Computed values

According to r²SCAN, a neutral Li interstitial in Ca2AgO6I (R3) (30-atom cell, from the pure elements) has a formation energy of -1.12 eV.
At the HSE level, a (1 1 0)-oriented Co$_2$AlSi surface (#123) (11.4 Å thick) shows a work function of 5.02 eV.
According to GGA-PBEsol, a (1 0 0)-oriented tetragonal strontium cobalt tungstate surface (5.5 Å thick) (remark: not the ground state) has an electron affinity of 3.90 eV.
According to DD-RSH-CAM, a neutral O vacancy defect (site 2 of 2) in YLuSc$_2$O$_6$ (#146) (supercell of 40 atoms) has a calculated widest gap near the Fermi level of 4.158 eV and a calculated gap between filled and empty levels of 3.219 eV.
According to HSE, a (0 0 1)-oriented TiCo surface (#63) (4.0 Å thick) has a work function of 4.04 eV.
At the r²SCAN level, a (1 1 0)-oriented Ag$_2$SiAs$_2$ surface (#122) (9.6 Å thick) shows an electron affinity of 4.04 eV.
At the HISS level, a (10$\bar{1}$0)-oriented HfZr$_2$Co$_3$ surface (#164) (11.5 Å thick) (remark: doubtful: it includes the strain energy of another functional's geometry) shows a surface energy of 2.65 J/m2.
At the r²SCAN+SOC level, Ca$_4$Sb$_2$N (#139) (remark: doubtful: it includes the strain energy of another functional's geometry) shows a formation energy of -1.19 eV/atom.